Formula; Symmetry; Theory; Average volume per atom [A^3/atom]
ZrRuAl2 intermetallic; F-43m, No. 216; DFT-PBEsol; 15.7
copper gallium tungsten oxide CuGaW2O8; C2/c, No. 15; DFT (r2SCAN); 10.7